Calculated properties

compound; space group; theory; electron band mass [mₑ]
Si3GeS4Se4; Imm2; rVV10; 0.27